compound	case	method	Wiberg bond order from Ge to the ligand's phenolic O	Wiberg bond order from Ge to the ligand's carboxyl O	lowest Wiberg bond order from Ge to hydroxide	highest Wiberg bond order from Ge to hydroxide
aqueous [Ge(C7H4O3)(OH)3]⁻	trigonal bipyramidal, singlet, ligand bound by 1 carboxyl O and 1 phenolic O; ligand, in any protonation state: salicylate	ωB97M-V/SMD//B3LYP-D4 with no outer waters	0.60	0.46	0.64	0.72